Simulation summary

| Formula | Case | Functional | Remark | Energy of the heaped or upright form less the flat-lying form [eV] |
|---|---|---|---|---|
| a 3-atom Ir cluster on bare TiN(100) | unreacted with the surface | DFT-PBEsol | the same calculation in r2SCAN+rVV10 missed its lab check | -0.08 |
| Al5 supported on H-capped Si(111), with a single H atom per top-layer Si atom | adsorbed without reacting with the surface | rev-vdW-DF2 | the same calculation in r2SCAN+rVV10 missed its lab check; a larger cell may hold a lower, longer shape; rests on an intact structure that is metastable against reacting with the surface; the heaped form may be barely stable, or a saddle | -0.20 |
| Ir_n cluster (n = 2) on silylated α-cristobalite SiO2(101) (OSiMe3 coverage 2.4 nm⁻², OH coverage 2.4 nm⁻²) | adsorbed without reacting with the surface | DFT-PBEsol | the same calculation in r2SCAN+rVV10 missed its lab check; may include a change of the surface itself; an atom lies within the surface; rests on an intact structure that is metastable against reacting with the surface | 0.11 |
| 6-atom In cluster on hydroxylated α-Al2O3(0001), with 15.3 bridging OH per nm² | adsorbed without reacting with the surface | HSE06+D3(BJ)//r²SCAN+rVV10 | the same calculation in r2SCAN+rVV10 missed its lab check; the flat form isn't level | 0.04 |
| cluster of 4 Co atoms on the bare GaN(10-10) surface | adsorbed without reacting with the surface | DFT-PBEsol | the same calculation in r2SCAN+rVV10 missed its lab check; the flat form isn't level | 0.43 |
| a 2-atom Ir cluster on Pt(111) | unreacted with the surface | RPBE | the same calculation in r2SCAN+rVV10 missed its lab check | 1.54 |
| a 4-atom Ag cluster on bare β-Si3N4(0001) | unreacted with the surface | rev-vdW-DF2 | the same calculation in r2SCAN+rVV10 missed its lab check; the surface is metastable, as it has a lower form | -0.05 |
| Nb_5 cluster on monolayer MoS2 | adsorbed without reacting with the surface | r²SCAN+rVV10 | this method missed its lab check; rests on an intact structure that is metastable against reacting with the surface | -1.07 |
| cluster of 6 Ag atoms on the bare InP(110) surface | adsorbed without reacting with the surface | HSE06+D3(BJ)//r²SCAN+rVV10 | the same calculation in r2SCAN+rVV10 missed its lab check; a larger cell may hold a lower, longer shape | 0.01 |
| Mo6/Al(111) | adsorbed without reacting with the surface | r²SCAN+rVV10 | this method missed its lab check; rests on an intact structure that is metastable against reacting with the surface | -0.39 |
| cluster of 4 W atoms on a single layer of 1T-HfS2 | adsorbed without reacting with the surface | HSE06+D3(BJ)//r²SCAN+rVV10 | the same calculation in r2SCAN+rVV10 missed its lab check; rests on an intact structure that is metastable against reacting with the surface; the program warned about an electronic state; the flat form isn't level | -0.36 |
| Ni_2 cluster on monolayer MoSe2 | adsorbed without reacting with the surface | DFT-PBEsol | the same calculation in r2SCAN+rVV10 missed its lab check; rests on an intact structure that is metastable against reacting with the surface | 1.67 |
| Ti5/Ru(0001) | adsorbed without reacting with the surface | r²SCAN+rVV10 | this method missed its lab check; the program warned about an electronic state | 3.44 |
| Ni_3/graphene | adsorbed without reacting with the surface | DFT-PBEsol | the same calculation in r2SCAN+rVV10 missed its lab check | -0.24 |
| cluster of 4 Mo atoms on the bare TaC(100) surface | adsorbed without reacting with the surface | r²SCAN+rVV10 | this method missed its lab check | 2.97 |
| cluster of 3 Ta atoms on the bare TiC(100) surface | adsorbed without reacting with the surface | DFT-PBEsol | the same calculation in r2SCAN+rVV10 missed its lab check; rests on an intact structure that is metastable against reacting with the surface | 3.36 |